GGA-PBEsol run on tetragonal CaLiSeF (P4/nmm) finished: density = 3.615 g/cm³, mean distance to the nearest neighbour = 2.426 Å, lattice constant a = 3.903 Å, lattice constant c = 8.742 Å, mean distance from the Ca site to its 4 nearest neighbours = 2.333 Å
HSE06 run on cubic Pd3Ga7 (Im-3m) (remark: doubtful: it includes the strain energy of another functional's geometry) finished: energy of formation = -0.54 eV per atom